DFT results

formula & case & theory & shortest Zn–S bond length (central atom to ligand) [Å] & maximum Zn–S distance (central atom to ligand) [Å] & S–Zn–S interatomic angle [degrees] \\
\hline
gaseous Zn(SMe)2⁻ & doublet, anion of: bis(methanethiolato)zinc & ωB97X-D3(BJ) & 2.295 & 2.305 & 114 \\